Computed values

We ran r2SCAN+U, with HSE06's ε∞ on tetragonal FeB$_2$O$_4$ (I$\bar{4}$2d, no. 122) and found that its static dielectric constant ε$_0$ is 8.3. We ran a thermal average over PBEsol's bands (fitted to HSE06's) on InGa3O6 (R3) (carriers: electrons) and found that its m*$_{cond}$ (electrons, HSE06 bands) is 0.247 m_0. When orthorhombic LuMgCrO$_4$ (Imma, no. 74) is calculated with r2SCAN meta-GGA, the atomic volume is 11.9 Å³ per atom. When monoclinic Ti$_3$V$_2$O$_{11}$ (C2, no. 5) is calculated with Meep, on r2SCAN+U with the gap of HSE06, the wire-grid polarisation extinction ratio for 248 nm light is 40.4 dB and the WGP transmittance at 248 nm is 40 %. We ran r2SCAN+rVV10 on orthorhombic LiMg$_2$AlO$_4$ (Cmmm, no. 65) and found that its magnetic moment is 0.00 μB per atom. When monoclinic Tl$_2$TiTa$_2$WO$_{11}$ (C2/c, no. 15) is calculated with r2SCAN with the gap of HSE06, with independent particles, the k$_{film}$(532 nm) is 0.00 and the film refractive index at 532 nm is 2.94. We ran AMSET without the carriers' screening of phonons (r2SCAN's bands fitted to HSE06's, with spin-orbit coupling) on Hf4Zr6Co9AuSn2Bi8 (P-4) (temperature: 900, bands: hse06, carriers: electrons, doping: 19) and found that its μ$_e$ (AMSET, 900 K) is 9 cm2/V·s, its second-best-axis μ$_n$ at 900 K computed with AMSET is 7 cm2/V·s, its relative contribution of polar optical phonons to electron scattering in the pure crystal at 900 K is 97 %, its electron POP scattering rate at 900 K (undoped crystal) is 109.4 per ps, its AMSET-calculated mobility at 900 K for an electron concentration of 10¹⁹ cm⁻³ is 8 cm2/V·s and its AMSET n-type conductivity at 900 K for n = 10¹⁹ cm⁻³ is 13 S/cm. When rhombohedral Sn$_5$Sb$_6$ (R$\bar{3}$m, no. 166) is calculated with r2SCAN meta-GGA, the v$_F$ (rms) is 10.16 10⁵ m/s, the Drude plasma frequency for E ∥ a is 6.42 eV, the plasma frequency along the b axis is 6.42 eV and the plasma frequency for light polarized along c is 6.20 eV.